First-principles data

Within r2SCAN on r2SCAN+rVV10 geometries, one Ar atom in non-crystalline GeO₂ (lowest-energy site in one cell, centered 3.25 Å from the nearest atom of the pristine glass, shortest contact Ar–O 3.29 Å) (remark: not checked against measurements; a learned potential made the glass) is found to have an E_sol (vs. free gas, < 0 if bound) of -0.09 eV. gaseous RhH(CH3O)(MeCp) was studied in ωB97X-D3(BJ), where its permanent electric dipole moment (μ) equals 3.48 D. The reaction Si-O + H2O → Si-OH + H-O of one molecule with one Si-O bond in non-crystalline TiSi₂O₆ (initial state with the molecule next to one representative site: d(Si–O) = 1.61 Å, ∠Si–O–Si = 155°, attacked Si neighbors 4 O, leaving O neighbors 2 Si) was studied in r2SCAN+rVV10 (remark: a learned potential made the glass; other bonds change too), where its separation between the Si under attack and the departing O equals 1.62 Å, its distance between the attacked Si and the O of the molecule equals 3.32 Å, its d(O_molecule–H_transferred) equals 0.97 Å and its distance between the leaving O and the transferred H equals 2.83 Å. Within RPBE//rev-vdW-DF2, RhH(CO)₄* on O-precovered Rh(111), 7.9 O nm⁻² (cell cross-section 1.01 nm^2) (remark: the same calculation in rev-vdW-DF2 missed its lab check on clean surfaces; a ligand is bound by another atom than usual; the layer rearranges into a higher form than its reference, and a lower one may exist; an adsorbed state may be short-lived; it may split as it lands; the search may have missed a lower arrangement of the layer) is found to have a ΔE_ads (negative for stable adsorption) of 0.39 eV. Within r2SCAN, an In atom (bonded to 6 O; to 5 O without the defect; 3.76 Å from the defect) at interstitial H (charge -1; as a hydroxyl; nearest metals Ga at 2.4 Å, In at 2.8 Å, Zn at 2.9 Å, Zn at 3.0 Å and Ga at 3.6 Å) in amorphous In-Ga-Zn oxide (In:Ga:Zn = 3:2:1) (remark: such values missed their lab check, which had only other elements; a learned potential made the glass; it may ionize in a larger cell; metals trap two of the electrons, and in HSE06 such forms are almost never as stable as charge +1; includes a lasting rearrangement of the glass) is found to have a ¹¹⁵In C_Q of -176 MHz and a η (EFG) of 0.53. Within rev-vdW-DF2, adsorbed In atom (In_ad) on free-standing monolayer 1T-SnSe₂ (remark: a shallow level, mostly set by the cell's size; depends on the cell's size; such values missed their lab check) is found to have a (0/1+) thermodynamic transition level above the valence band edge of 0.39 eV, a (0/1+) thermodynamic transition level below the conduction band edge of 0.32 eV and a vacuum-aligned ε(+1/0) of -5.78 eV. The reaction O-H* + SiH2Me2 → O-SiHMe2* + H2 (first ligand exchange) on α-cristobalite SiO2(101) with 4.9 single silanols per nm² (1.63 nm² cell) was studied in r2SCAN+rVV10 (remark: this method missed its lab check on barriers), where its intrinsic activation energy (adsorbed state to transition state) equals 1.58 eV, its transition-state energy relative to the separated reactants equals 1.18 eV, its reverse barrier from the adsorbed products equals 2.45 eV and its overall barrier E_b (biggest climb from any state to a downstream state, up to and including desorption) equals 1.58 eV. A Cl atom (bonded to Al; accepting an H bond from O; one of 3 alike) of intact adsorbed AlCl3 on AlN(0001), with OH on three in four of the top Al atoms and H2O on the rest (coverage 1.00 per nm²) was studied in r2SCAN ΔSCF on r2SCAN+rVV10 geometries (remark: its lab check passed, but had no case like this; the slab has an unscreened polarization field; the surface is metastable, as it has a lower form; the slab's own field lowers the top's lines by roughly 0.55 eV against the substrate's; a bond of the surface opens), where its binding energy E_b of the chlorine 2p3/2 level with respect to the vacuum level of the surface without adsorbates (calibrated to one measured line) equals 202.63 eV. An O atom (of a hydroxyl; neighbours Zn at 1.96 Å (which has 4 O), Zn at 2.00 Å (5 O), In at 2.20 Å (6 O); H at 0.993 Å; 0.99 Å from the defect) at two interstitial H from a split H2 (charge 0; as one H on metal and a hydroxyl; the metals nearest to either H are Zn at 1.6 Å, Zn at 2.4 Å, Zn at 2.4 Å, Zn at 2.5 Å and In at 2.6 Å) in amorphous In-Zn mixed oxide with a molar In-to-Zn ratio of 1:2 was studied in LAK on r2SCAN geometries (remark: such values missed their lab check; a learned potential made the glass), where its ¹⁷O C_Q equals -4.77 MHz and its η (EFG) equals 0.55. Within HSE06 on r2SCAN geometries, an In atom (bonded to 5 O and 1 H; to 6 O without the defect; 1.82 Å from the defect) at interstitial H (charge -1; as H on metal; nearest metals Zn at 1.7 Å, In at 1.8 Å, Zn at 2.7 Å, Zn at 2.8 Å and Zn at 3.0 Å) in amorphous phase of In-Ga-Zn-O with 2:1:3 cation stoichiometry (remark: such values missed their lab check, which had only other elements; a learned potential made the glass; usually not the lowest form at this charge; includes a lasting rearrangement of the glass; the sign means little, as η is near 1) is found to have a ¹¹⁵In C_Q of -224 MHz. Au on Si's site next to interstitial O in diamond cubic Si in Fd-3m (in its lowest form at each charge) was studied in HSE06, where its ΔE_f (q = 0) at a hydrostatic volume change ΔV/V_0 = -1.5% equals 127 meV, its ΔE_f (q = 0) at a hydrostatic volume change ΔV/V_0 = +1.5% equals -124 meV, its formation energy shift for q = 0 under -2% in-plane biaxial strain on (001), energetically preferred orientation equals -60 meV, its formation energy shift for q = 0 under +2% in-plane biaxial strain on (001), energetically preferred orientation equals -358 meV, its change in defect formation energy at -1% strain under uniaxial stress along [110] for charge state 0, most favorable orientation equals -11 meV and its change in defect formation energy at +1% strain under uniaxial stress along [110] for charge state 0, most favorable orientation equals -149 meV. A defect pair of a Nb-on-Hf substitution and a C-on-O substitution (Nb_Hf–C_O) in monoclinic hafnium(IV) oxide (charge +2, spin 1/2, on the O site with 3 Hf at a mean 2.08 Å, about C1 symmetry, nucleus: O with 1 C at 1.40 Å, 1 Nb at 2.19 Å and 2 Hf at 2.23 to 2.24 Å, 1.4 Å from the atom with the most spin) was studied in HSE06, where its p-orbital spin population in the atom's PAW sphere equals 0.050 electrons. an O vacancy near the interface of Al2O3 on Al0.25Ga0.75N(0001) (1.1 Å into the amorphous Al2O3 from interface 1, the Ga face, (0001), of Al0.25Ga0.75N against Al2O3, total charge +2, reaction: H in the O vacancy + H on a nearby anion → the vacancy + H2) was studied in r2SCAN (remark: one path at one site in one model; not checked against measurements), where its energy of the transition state relative to the final state equals 0.22 eV. A surface O atom (bonded to 2 Cu, and to Si of the adsorbate; 0.8 Å above the adsorbate-free surface's top heavy atom) beside reacted trisilylamine (split into H8NSi3 (on Cu and O) and H (on Cu)) on bare Cu₂O (111) substrate (areal coverage of 0.81 per square nanometer) was studied in r2SCAN ΔSCF on r2SCAN+rVV10 geometries (remark: its lab check passed, but had no case like this; another termination may be more stable; the surface is metastable, as it has a lower form; other products may be lower), where its binding energy E_b of the oxygen 1s level with respect to the vacuum level of the surface without adsorbates (calibrated to one measured line) equals 536.72 eV, its binding energy offset of the oxygen 1s photoemission peak from the substrate's own peak equals 0.99 eV, its O 1s core-level shift excluding final-state screening, relative to the same line of the substrate equals -0.16 eV and its final-state component of the O 1s CLS (referenced to the substrate line) equals 1.15 eV. Within one-shot HSE06 on r2SCAN+rVV10 orbitals and geometries, brookite TiO₂(001) (Pbca, free-standing slab, 6 cation layers) (indexed to lattice parameters 9.2, 5.4 and 5.1 Å, both faces N-substituted, each with 1 × (2 N for 3 O) per 50 Å² cell) (remark: not checked against measurements; one-shot gaps come out too wide in this compound; the k-mesh can miss a band edge) is found to have an EA (average of both surfaces) of 3.88 eV and a calculated band gap (counting any surface states) of 3.51 eV. Mn in an interstitial position (Mnᵢ) in zircon (ZrSiO₄) (in the lowest-lying minimum on its diffusion path) was studied in r2SCAN (remark: not checked against measurements), where its defect relaxation volume for q = 0 equals 13.0 Å^3. Within HSE06 (partly with r2SCAN force constants) + T-matrix, Bi on Ga's site in wurtzite GaN in P63mc (neutral) (remark: not checked against measurements) is found to have a lowest resonance frequency in phonon scattering from the phase shifts, including broad resonances of 2.0 THz. Within r2SCAN with HSE06 band edges, a Rh-on-In substitution (Rh_In) in ordered In₀.₅Al₀.₅P in P4̄m2, tetragonal is found to have a q_min (lowest stable charge state) of -2 e. the SiH(SiH₃)₂-H + H₂O₂ reaction (aqueous Si-H oxidation, cluster model of Si) (with 2 extra water molecules treated explicitly, 1 mol L⁻¹ etchant, oxidation via a multistep mechanism) was studied in ωB97M-V/SMD//B3LYP-D4 (remark: this method missed its lab check), where its electronic energy of the pre-reaction complex with respect to the separated reactants equals -18.3 kJ mol⁻¹, its ΔE‡_el (separated reactants → TS1, Si-O bond formation) equals 75.7 kJ mol⁻¹, its ΔE_el(separated reactants → intermediate adduct) equals 67.9 kJ mol⁻¹, its relative electronic energy of TS2 (H-O forming, Si-H breaking, O-O breaking) vs. separated reactants equals 104.3 kJ mol⁻¹ and its electronic energy of the product complex relative to the isolated reactants equals -441.9 kJ mol⁻¹. the aqueous cleavage of the Ga-N bond of GaCl2(H2O)-NHGa(OH)2(H2O) (a cluster model of GaN) by F⁻ (3 further explicit waters, etchant at 1 mol/L, a path on which the metal first binds the new group) was studied in ωB97M-V/C-PCM//B3LYP-D4 (remark: this method missed its lab check; the metal has fewer neighbors than in many solids, so may react far more easily than its film; the metal may hold too few waters; ωB97M-V's barriers on metals are below measured ones; forms with a further bridge, which can be much lower, were left out), where its Gibbs energy of activation at 25 °C taken as the largest increase from the reactants or any preceding minimum equals 38.2 kJ mol⁻¹ and its per-bond log10 TST rate (rate in s⁻¹) for 1 M etchant at T = 25 °C equals 6.1. CH3CCHCCH2 adsorbed on Al-terminated RuAl(100) precovered with 7.4 Al per nm² (1.07 nm² cell) was studied in RPBE//rev-vdW-DF2 (remark: the same calculation in rev-vdW-DF2 missed its lab check on clean surfaces), where its E_form using CH₄ gas and H₂ gas as references equals 6.36 eV and its ΔE_ads relative to the clean surface (positive = weaker adsorption) equals 0.13 eV. Within r2SCAN+rVV10 with spin–orbit coupling, substitutional Fe on the Mo site next to Te vacancy in freestanding 2H-MoTe₂ monolayer (remark: such values missed their lab check) is found to have a (0/1+) thermodynamic transition level above the valence band edge of -0.07 eV, a (0/1+) thermodynamic transition level below the conduction band edge of 1.11 eV, a vacuum-aligned ε(+1/0) of -5.01 eV, a (1−/0) thermodynamic transition level above the valence band edge of 0.61 eV, a (1−/0) thermodynamic transition level below the conduction band edge of 0.43 eV and a vacuum-aligned ε(0/-1) of -4.34 eV. Within r2SCAN, a Se-site vacancy (V_Se) in zinc-blende ZnSe in F4̄3m, cubic (charge 0, atom: Zn with 3 Se at 2.38 Å, 3.0 Å from the defect) (remark: the vacancy's electrons may be shared out unevenly) is found to have a ground-state Bader charge of Zn of 0.76 e and a Δq_Bader(Zn) relative to the pristine bulk of -0.04 e. Within HSE06 (relaxed in HSE06), interstitial O in amorphous InGaZnO4 (cooled at 3 K/ps) (mean over sites) (remark: a learned potential made the glass; not checked against measurements; it may sooner change its charge at some sites; a lower hop is often missed) is found to have a lowest single-hop barrier (charge -2, the spare oxide ion moves on) of 0.76 eV. bulk InSb (F-43m) in which 3.12% of the antimony sites are occupied by silicon (impurity density 4.5×10²⁰ cm⁻³) (periodic dopant array, charge state q = 0, cell fixed to the undoped r2SCAN+rVV10 lattice, no SOC) was studied in LAK on r2SCAN geometries (remark: the same calculation in HSE06 missed its lab check), where its calculated bandgap shift of the undoped host with the same number of holes and a uniform compensating background equals -0.002 eV, its optical gap widening in a charged cell of the undoped host with as many holes and a uniform negative background equals 0.397 eV, its optical mass m_opt with the acceptors replaced by host atoms and jellium at the same hole count equals 0.381 m₀ and its ħω_p (unscreened, undoped host with jellium background, equal hole density) equals 1.28 eV. chlorine transfer to the surface (Si₂Cl₆* → SiCl₂SiCl₃* + Cl*) on tetragonal MoSi₂(112) with Si termination and an initial Si adatom density of 16.9 nm⁻² (cell cross-section 1.24 nm^2) was studied in optB88-vdW//rev-vdW-DF2 (remark: the same calculation in rev-vdW-DF2 missed its lab check on clean surfaces' barriers; the layer has a lower arrangement that the search missed; the surface itself rearranges; counts from the reactant's rearranged layer; DFT didn't follow the whole path; the clean surface's value is doubtful), where its ΔE_TS relative to the clean surface (gas-phase reference for both) equals -0.14 eV. C in an interstitial position (Cᵢ) in TaN (tantalum(III) nitride) in P6̄2m, hexagonal (another low site, C takes a site of N and pushes that atom out, C next to 5 Ta, host N displaced off the lattice sites, 0.02 Å from the nearest ideal N site, displaced host atom 3.9 Å away) was studied in RPBE on rescaled r2SCAN geometries (remark: not checked against measurements; the lowest interstitial has a host atom off its site, which may take a high barrier to reach), where its ΔE vs. r2SCAN ground-state site (C coordinated by 5 Ta, off-site host N), excl. ZPE equals 0.04 eV. Within r2SCAN, interstitial H near the interface of GeO2 on Ge(111) (6.2 Å into the Ge from interface 1, bonded to 2 Ge at charge +1, bonded to 1 Ge at charge -1) (remark: one site in one model; the same calculation in HSE06 missed its lab check) is found to have a Hubbard U of the defect level, U_eff, with q = 0 as the middle charge state of -0.22 eV. Within ωB97M-V/SMD//B3LYP-D4 with no outer waters and a literature proton hydration energy, the aqueous equilibrium [Co(C2H8N2)(H2O)4]³⁺ ⇌ [Co(C2H8N2)(OH)(H2O)3]²⁺ + H⁺ (ligand, in any protonation state: ethylenediamine) (remark: this method missed its lab check; the method's mean absolute error on like measurements is 4.1 log units) is found to have a dissociation constant (pKa, 25 °C) of -3.8 and a standard free energy of reaction (ΔG°_r, 25 °C) of -22.0 kJ mol⁻¹. Si on one Ru site paired with F displaced from the center of a second, vacant Ru site in hexagonal Ru in P63/mmc (cell with 96 lattice sites, actual separation 3.23 Å, nominal site separation 2.65 Å, no bridging host atom, F 3-fold coordinated to Ru) was studied in r2SCAN, where its closest F-Ru contact equals 2.16 Å and its offset Δr(F) from the lattice site equals 0.69 Å. the (0001̄) face of 4H-SiC with one H on each top C atom, after adsorbing 3.1 HF units per nm² (0.98 nm^2 surface supercell) was studied in HSE06//r2SCAN+rVV10 (remark: a rebuilt layer, which a real surface needn't reach; on the hexagonally stacked one of this polytype's two terraces; r2SCAN+rVV10 missed its lab check on level shifts), where its valence band maximum of the slab's upper half relative to vacuum equals -5.35 eV and its CBM of the slab's upper half vs. vacuum equals -1.85 eV. Within r2SCAN ΔSCF on r2SCAN+rVV10 geometries, a surface Ti atom (bonded to 8 Si, and to P of the adsorbate; 0.1 Å below the adsorbate-free surface's top heavy atom) beside intact adsorbed PCl3 on bare C54-phase TiSi₂(001) (areal coverage of 0.64 per square nanometer) (remark: its lab check passed, but had no case like this; the thin slab distorts; the surface is metastable, as it has a lower form; its calibration, in a metal, may not carry over; at best metastable, as a reacted form is lower) is found to have an E_B(Ti 2p3/2) (E_F = 0, calibrated to one experimental line) of 453.41 eV.